We ran HSE06 hybrid DFT on Sr3ScP3 (space group P21/c, No. 14) and found that its theoretical least direct gap is 2.36 eV and its theoretical band gap with spin-orbit coupling is 2.35 eV.
We ran HSE06 hybrid DFT on KGdTe2O8 (space group Cmcm, No. 63) and found that its theoretical least direct gap is 3.77 eV and its theoretical band gap with spin-orbit coupling is 3.42 eV.
When MnVI4 (space group P2/m, No. 10) is calculated with r2SCAN+U+rVV10, the theoretical least direct gap is 2.81 eV and the theoretical band gap with spin-orbit coupling is 2.76 eV.
When Tb3CuSiSe7 (space group P63, No. 173) is calculated with r2SCAN meta-GGA (remark: 4f levels left out), the theoretical least direct gap is 2.06 eV.
When holmium gallium garnet (Ho3Ga5O12) is calculated with HSE06 hybrid DFT (remark: 4f levels left out), the theoretical least direct gap is 5.31 eV.
We ran HSE06 hybrid DFT on RbSbH2Cl8 (space group P-1, No. 2) and found that its theoretical least direct gap is 3.59 eV, its theoretical band gap with spin-orbit coupling is 3.39 eV and its theoretical least direct gap with spin-orbit coupling is 3.58 eV.
When Lu3CuO6 (space group P-1) is calculated with HSE06 hybrid DFT, the theoretical least direct gap is 2.34 eV and the theoretical band gap with spin-orbit coupling is 1.82 eV.
We ran HSE06 hybrid DFT on V2O3F3 (space group P1, No. 1) and found that its theoretical least direct gap is 2.85 eV.
When BaLaCuTe3 (space group Pnma, No. 62) is calculated with HSE06 hybrid DFT, the theoretical least direct gap is 1.37 eV, the theoretical band gap with spin-orbit coupling is 1.12 eV and the theoretical least direct gap with spin-orbit coupling is 1.12 eV.
When NaCrPuO6 (space group P21/c, No. 14) is calculated with HSE06 hybrid DFT, the theoretical least direct gap is 2.99 eV.
We ran HSE06 hybrid DFT on KUCl5 (space group C2/c, No. 15) and found that its theoretical least direct gap is 3.37 eV.
When CdSb2O4 (space group C2/m) is calculated with HSE06 hybrid DFT, the theoretical least direct gap is 3.49 eV, the theoretical band gap with spin-orbit coupling is 3.35 eV and the theoretical least direct gap with spin-orbit coupling is 3.48 eV.
We ran HSE06 hybrid DFT on C7H7CeN2O8 (space group P-1, No. 2) and found that its theoretical least direct gap is 2.26 eV.
When rubidium hexafluoroarsenate (space group R-3m, No. 166) is calculated with HSE06 hybrid DFT, the theoretical least direct gap is 8.28 eV and the theoretical band gap with spin-orbit coupling is 8.17 eV.
We ran HSE06 hybrid DFT on C6H16GeI2P2 (space group P-1, No. 2) and found that its theoretical least direct gap is 3.56 eV, its theoretical band gap with spin-orbit coupling is 3.46 eV and its theoretical least direct gap with spin-orbit coupling is 3.46 eV.
We ran HSE06 hybrid DFT on EuAgMo2O8 (space group I-4, No. 82) and found that its theoretical least direct gap is 1.96 eV.